Computed values

According to r²SCAN, Ni3RuPt12 (P4/mmm, tetragonal) has a distance between the nearest nickel and platinum atoms of 2.72 Å, a Pt–Pt nearest-neighbor distance of 2.72 Å and a distance between the nearest ruthenium and platinum atoms of 2.74 Å.

At the r²SCAN level, Ag7NbS6 (P1, triclinic) shows a distance between the nearest niobium and sulfur atoms of 2.31 Å and a distance between the nearest silver and sulfur atoms of 2.40 Å.